Computed values

formula  symmetry  theory  real permittivity ε′ at 633 nm  imaginary dielectric function ε2(633 nm)
ScPd4  Imma, no. 74  r2SCAN meta-GGA  -0.53  27